{"compound": "orthorhombic SnAg₂BaSe₄", "space_group": "I222", "method": "r2SCAN+rVV10", "valence-band separation Ev1 − Ev2 [eV]": 1.76}
{"compound": "hexagonal Ba₂Na₃B₆O₁₂F", "space_group": "P6₃/m", "method": "r2SCAN", "Ba NQCC (absolute value) [MHz]": 47.6, "max. NQR freq. (Ba) [MHz]": 23.8, "electric field gradient Vzz at B [×10²¹ V/m²]": 2.51, "η of the EFG at B": 0.72, "B NQCC (absolute value) [MHz]": 2.47, "max. NQR freq. (B) [MHz]": 1.34}